Simulation summary

Task: estimate the DFT-HSE06 result for an aluminum dopant on a gallium site paired with a magnesium dopant on a gallium site in monoclinic Ga2O3 (charge 0, spin 1/2, on the Ga site with 6 O at a mean 2.00 Å and the Ga site with 6 O at a mean 2.00 Å, about C1 symmetry, nucleus: Ga with 4 O at 1.81 to 1.93 Å, 1.93 Å from the atom with the most spin) (remark: the isotropic part lacks core polarization).
Answer: principal ⁶⁹Ga hyperfine value (smallest in size) -68.7 MHz, principal ⁶⁹Ga hyperfine value (middle in size) -73.3 MHz and principal ⁶⁹Ga hyperfine value (largest in size) -76.7 MHz

Q: What does HSE06 ΔSCF on r2SCAN geometries give for an In atom (neighbours O at 2.12, 2.17, 2.18, 2.21 and 2.39 Å; H at 1.82 Å; nearest metal Ga at 3.15 Å; 1.82 Å from the defect) at an O vacancy with one H 2.6 Å away (charge -1; as H on metal; the missing O was bonded to 3 In; the metals nearest to the vacant site are In at 1.9 Å, In at 2.2 Å, In at 2.3 Å, In at 2.9 Å and Zn at 3.2 Å) in amorphous multicomponent oxide with In, Ga and Zn cations in a mole ratio of 10:1:1 (remark: not checked against measurements; a learned potential made the glass; it may ionize in a larger cell; metals trap two of the electrons, and in HSE06 such forms are almost never as stable as charge +1; without the cell's charged background, about 0.2 eV higher per unit of positive charge)?
A: The core-level In 3d binding-energy shift (relative to its element's mean in the defect-free film) is -0.39 eV.

Q: What does a mean-field microkinetic model on RPBE//rev-vdW-DF2 (worse than guessing on published processes) give for thermal ALD MoSi2 from Mo(CO)6 + SiH4 + H2 (in that order) on Mo/Si-terminated tetragonal MoSi2(110) (doses: 10 Pa for 2 s then 100 Pa for 10 s then 100 Pa for 10 s, with 5 s purges) (remark: this model missed its lab check; growth from the precursor alone may be false; the model has no sink for the precursor's carbon, so any that stays limits growth; no growth of MoSi2; that may be false, as this functional puts deposition too far uphill)?
A: The net Mo growth per cycle (100 °C) is 0.00 atoms/nm², the net Si growth per cycle (100 °C) is 0.00 atoms/nm², the net Mo growth per cycle (200 °C) is 0.00 atoms/nm², the net Si growth per cycle (200 °C) is 0.00 atoms/nm², the net Mo growth per cycle (300 °C) is 0.00 atoms/nm² and the net Si growth per cycle (300 °C) is 0.00 atoms/nm².

Q: What does optB88-vdW//rev-vdW-DF2 give for BH2OC(CH3)(CHC(CH3)(O))* → acac* + BH2* on Ru(10-15) (acac: acetylacetonate) (remark: the same calculation in rev-vdW-DF2 missed its lab check; a lower, chelated state may have been missed)?
A: The activation barrier from the adsorbed reactant is 0.75 eV.

Q: What does PBEsol on HSE06 geometries give for Au on Si's site in 3C-SiC in F-43m (3C polytype, charge -1, spin 1, about C3v symmetry, nucleus: Si with 4 C at 1.83 to 1.89 Å, 3.16 Å from the atom with the most spin, mean of 3 alike) (remark: the ground state is unsure; the isotropic part lacks core polarization)?
A: The isotropic ²⁹Si hyperfine coupling a is 5.37 MHz and the axial ²⁹Si hyperfine coupling b (A∥ = a + 2b) is 0.09 MHz.

Task: estimate the ωB97M-V/SMD//B3LYP-D4 result for the second intermediate in the aqueous cleavage of the Si-O bond of Si(OH)3-OH by H3PO4 (2 further explicit waters, etchant at 1 mol/L, associative path; at this point: adduct).
Answer: Si-O Wiberg bond order (bond to the leaving group) 0.31, intrinsic atomic orbital charge on the central Si 1.90 e and intrinsic atomic orbital charge on the leaving O -0.70 e

Q: What does r2SCAN+rVV10 give for monolayer GaSe-type InS on a polar monolayer of α-In2Se3-type In2S3 (1×1 on 1×1 cells, the polar layer strained to fit, the polar layer's dipole towards GaSe-type InS, which lies on its fourfold side) (remark: not checked against measurements)?
A: The interlayer binding energy is 15.00 meV/Å², the interlayer spacing between the facing atomic planes is 3.010 Å, the electrostatic potential step (vacuum above minus below) is 1.634 V and the electron transfer from the polar layer to GaSe-type InS is 0.28 ×10¹² cm⁻².

Task: estimate the r2SCAN+rVV10 result for cubic zinc-blende AlN with 12.5% of the cations substituted by Li and 12.5% by Ta (fully relaxed, single Al36Li6Ta6N48 SQS) (remark: not checked against measurements).
Answer: lattice constant a 4.443 Å

Task: estimate the DFT-HSE06 result for vacant N site near the boundary between Al2SiO5 and GaN(0001) (1.5 Å deep in GaN from interface 1, the Ga-polar (0001) face of GaN in contact with Al2SiO5, 4-fold Ga coordinated) (remark: one site in one model; a metastable level; the defect moves or rebonds away from this site; includes a wider rearrangement of the stack; not converged with the cell's size; this method missed its lab check; includes rebonding).
Answer: vertical level above valence band of GaN (charge +2 to +1) 3.48 eV, relaxation energy after the vertical transition (charge +2 to +1) 1.40 eV, vertical level above valence band of GaN (charge +1 to +2) 0.00 eV, relaxation energy after the vertical transition (charge +1 to +2) 2.08 eV and mass-weighted displacement ΔQ between the charge states (+2/+1) 20.7 amu^½ Å

Q: What does RPBE//rev-vdW-DF2 give for *SiCl3CH3 → *SiCl2CH3 + *Cl on the Si/Ti-terminated Ti5Si3(0001) facet (remark: the program warned about an electronic state; no saddle was found on the path; the reactant is unbound in this method, so this means little)?
A: The energy of the proposed path's top above the adsorbed reactant is 0.00 eV.

Task: estimate the HISS result for a technetium dopant on a silicon site in β-Si3N4 in P63/m, #176 (spin magnetic moments of 2 and 1 μB in charge states +1 and 0, respectively).
Answer: mass-weighted displacement ΔQ between the charge states (+1/0) 1.04 amu^½ Å and largest displacement of an atom between the charge states (+1/0) 0.08 Å

Q: What does rev-vdW-DF2 on r2SCAN+rVV10 geometries give for the reaction Hf-O + HBr → Hf-Br + H-O of one molecule with one Hf-O bond in vitreous Hf2Si2O5N2 (at one 2.05 Å bond picked for a low transition state, with the attacked Hf bonded to 4 O and 1 N, and the leaving O to 1 Si and 1 Hf at an angle of 139° to the bond) (remark: the same calculation in r2SCAN+rVV10 missed its lab check on reaction energies; a learned potential made the glass; other bonds change too; the search is unsure in glasses with a metal; the molecule splits at another bond first; the attacked bond doesn't fully break)?
A: The reaction energy (from the free gas and the empty glass, negative if favourable) is -1.11 eV.